Simulation summary

- N vacancy near the pseudomorphic Al₀.₅Ga₀.₅N/GaN(0001) interface, 4.1 Å into the Al0.5Ga0.5N from interface 2, the N face, (000-1), of GaN against Al0.5Ga0.5N, at a site bonded to 2 Al + 2 Ga: HISS (remark: one site in one model; shallow levels aren't counted) stable defect charge at E_F − E_V = 0, with E_V that of GaN 3 e, thermodynamically stable charge state at E_F = E_CBM in GaN -1 e
- N vacancy decorated with 2 F atoms in the interfacial region of SiO₂ on GaN(1-100), 0.5 Å into the GaN from interface 1: HISS (remark: one site in one model; shallow levels aren't counted; its depth differs with its charge) stable defect charge at E_F − E_V = 0, with E_V that of GaN 1 e, thermodynamically stable charge state at E_F = E_CBM in GaN -1 e
- C on N's site with added H near the interface of Al2O3 on GaN(0001), 1.5 Å into the GaN from interface 1, the Ga face, (0001), of GaN against Al2O3: HISS (remark: one site in one model; shallow levels aren't counted; includes a wider rearrangement of the stack; its depth differs with its charge) stable defect charge at E_F − E_V = 0, with E_V that of GaN 4 e, thermodynamically stable charge state at E_F = E_CBM in GaN 0.00 e
- •N≡Ga3 dangling bond with an added F, near the interface of HfO₂ on GaN(0001), 1.2 Å into the GaN from interface 2, the N face, (000-1), of GaN against HfO2: HISS (remark: one site in one model; shallow levels aren't counted; a lower structure may be missing; the passivant also bonds to other atoms; the passivant doesn't stay bonded at the defect; the defect moves or rebonds away from this site; its depth differs with its charge) stable defect charge at E_F − E_V = 0, with E_V that of GaN 0.00 e, thermodynamically stable charge state at E_F = E_CBM in GaN -2 e